low-density a-InGaZnO4 model with ρ = 5.24 g·cm⁻³, O atom (bonded to 1 In, 1 Ga and 1 Zn; 3.54 Å from the defect) at interstitial H (charge -1; as a hydroxyl; nearest metals Zn at 2.4 Å, In at 2.7 Å, Zn at 2.8 Å, In at 2.9 Å and In at 2.9 Å) by LAK on r²SCAN geometries (remark: such values missed their lab check; a learned potential made the glass; it may ionize in a larger cell; metals trap two of the electrons, and in HSE06 such forms are almost never as stable as charge +1) -> ¹⁷O C_Q 4.98 MHz